Calculated properties

* orthorhombic tantalum(V) nitride, La-for-Ta substitution, on the 8f site with 6 N neighbours at a mean 2.09 Å: HSE06 hybrid DFT nearest-neighbour distance dNN of La (neighbour: N), charge +4 2.18 angstrom, La displacement from the ideal lattice site, charge state +4 1.76 angstrom, nearest-neighbour distance dNN of La (neighbour: N), charge 0 2.33 angstrom, La displacement from the ideal lattice site, charge state 0 0.52 angstrom, nearest-neighbour distance dNN of La (neighbour: N), charge -2 2.19 angstrom, La displacement from the ideal lattice site, charge state -2 0.28 angstrom
* Cl at the coincidence interface of Cu(111) with C-terminated 3C-SiC(-1-1-1), substituting on the most compressed Cu site, one solute atom per 0.72 nm², matched at 13:9 surface cells, rotated by 13.9°, SiC strained by -1.4% and -1.4%: r2SCAN meta-GGA (remark: not checked against measurements; an idealized interface, with no sites tried inside the SiC) segregation energy relative to a substitutional site in bulk Cu (negative = favorable segregation) -0.77 eV